First-principles data

r²SCAN gives SrSiN₂ in Pna2₁, orthorhombic a crystal density of 4.40 g cm⁻³ and an atomization energy per atom of 5.33 eV per atom.
r²SCAN predicts that TlTiS₂ in P3̄m1, trigonal has a magnetic moment of 0.00 μ_B/atom.
r2SCAN+rVV10 predicts that ordered Ba₀.₅Ca₀.₅Te in R3̄m, rhombohedral has a crystal density of 4.82 g cm⁻³, a decomposition energy (negative if stable) of 25 meV/atom and an atomization energy per atom of 4.36 eV per atom.
r2SCAN, of the electrons alone predicts that NaAuTe in Pmma has an optical index n of 2.583.
r2SCAN+rVV10 predicts that TlHf₂N₃ in R3̄m, rhombohedral has a ΔHf of -1.36 eV per atom.
phonons alone in r2SCAN, at 300 K predicts that Sc2ZrN3 in P4/nmm has a r2SCAN electron mean free path at 300 K of 11.5 nm.
optB86b-vdW gives GeSbTe₃ in R3m, rhombohedral a magnetic moment of 0.00 μ_B/atom.
r2SCAN+rVV10 gives CsHgBr₃ in P3₁21, trigonal a lowest optical phonon frequency ω_opt(Γ) of 23 cm^-1, a highest phonon frequency at Γ with the non-analytical term correction of 219 cm^-1 and an average frequency ω_avg of the polar lattice vibrations of 39 cm^-1.
GGA-PBEsol predicts that Y₂Zr₂MoH₆ in I4/mmm, tetragonal has a crystal density of 5.86 g cm⁻³ and a density of states at the Fermi level of 0.47 per eV per atom.
r²SCAN predicts that ordered K₀.₇₅Na₀.₂₅F in R3̄m, rhombohedral has an ion-clamped dielectric constant of 1.93, a lowest optic-mode frequency ω_opt,min of 67 cm^-1, a highest phonon frequency at Γ with the non-analytical term correction of 355 cm^-1 and a Na Einstein frequency (other atoms held fixed) of 168 cm^-1.
r2SCAN+rVV10 gives cubic potassium hexafluorosilicate a low-frequency dielectric constant of 4.6.
r2SCAN+rVV10 predicts that Na₄CaBi₂ in R3m, rhombohedral has a theoretical lowest direct bandgap of 0.68 eV.
HSE06+D3 gives GaGeS in R3̄m, rhombohedral a theoretical bandgap of 0.78 eV.
r²SCAN gives LuPtSi in Pnma, orthorhombic a magnetic moment of 0.00 μ_B/atom.
HSE gives Cs2SiP2 in Ibam a theoretical lowest direct bandgap of 2.36 eV.
r²SCAN gives ScMgZr₂ in P4mm, tetragonal an average volume per atom of 23.3 Å3/atom.
r2SCAN, of the electrons alone, at long wavelengths predicts that CsBaSb in Pnma, orthorhombic has an optical index n of 2.523 and a birefringence magnitude of 0.055.
r²SCAN predicts that Li₂PbSnS₄ in I4̄2m, tetragonal has a ΔHf of -0.94 eV per atom.
GGA-PBE predicts that CaAu₂Al in P6₃/mmc, hexagonal has a magnetic moment of 0.00 μ_B/atom.
Boltzmann equation in PET-MAD, on a structure that the potential relaxed and DFT didn't gives RbBaYF₆ in P6̄, hexagonal (temperature: 300) a direction-averaged lattice thermal conductivity at 300 K from the phonon BTE with a machine-learning interatomic potential of 2.15 W m⁻¹ K⁻¹, a largest principal value of the lattice thermal conductivity tensor at 300 K (machine learning interatomic potential, phonon BTE) of 2.55 W m⁻¹ K⁻¹, a Boltzmann-transport lattice thermal conductivity κl along the poorest-conducting direction at 300 K from a machine-learned force field of 1.95 W m⁻¹ K⁻¹, an anisotropy factor κ_lat(max)/κ_lat(min) at T = 300 K from the BTE with MLIP force constants of 1.31, a MLIP-BTE average κ_lat at 300 K with no isotope scattering of 2.15 W m⁻¹ K⁻¹ and a phonon ⟨Γ/ω⟩ at 300 K (MLIP, BTE) of 5.2 %.
r2SCAN+rVV10 predicts that SnBrF in Pna2₁, orthorhombic has an average volume per atom of 23.3 Å3/atom.
r²SCAN gives BaIBr (barium bromoiodide) in Pnma, orthorhombic an ion-clamped dielectric constant of 3.86.
r²SCAN predicts that CsAlO₂ (cesium aluminate) in Fd3̄m, cubic has an ion-clamped dielectric constant of 3.07, a lowest optical phonon frequency ω_opt(Γ) of 74 cm^-1 and a highest phonon frequency at Γ with the non-analytical term correction of 920 cm^-1.
r²SCAN gives chalcopyrite zinc germanium arsenide a r2SCAN high-frequency relative permittivity of 13.62.
r2SCAN+rVV10 predicts that Cs2AuF in Cmcm has a magnetic moment of 0.00 μ_B/atom.
r2SCAN+rVV10 predicts that CdGe₅Te₆ in Cm, monoclinic has a ΔHf of -0.10 eV per atom.
GGA-PBE predicts that PdBe₃ in P6₃/mmc, hexagonal has an average volume per atom of 9.8 Å3/atom.
r²SCAN predicts that BiAuO₂ in Cmcm, orthorhombic has a me* of 0.32 m_0.
a constant relaxation time in r2SCAN with spin-orbit coupling gives As₂TeSe₂ in R3̄m, rhombohedral (temperature: 600, doping: 20) a constant-relaxation-time thermoelectric power for 10²⁰ electrons/cm³ at 600 K of -174 uV/K and a Seebeck coefficient at 600 K and a hole concentration of 10²⁰ cm⁻³ in the constant relaxation time approximation of 183 uV/K.
HSE predicts that SrAgAsO₄ in Cmcm, orthorhombic has a ΔHf of -1.71 eV per atom.
r²SCAN gives Sr7Mg in P4/mmm a ΔHf of 0.00 eV per atom.
HSE gives α-germanium selenide a theoretical bandgap of 1.14 eV. When it is measured, the band gap is 1.1 eV (orthorhombic, indirect).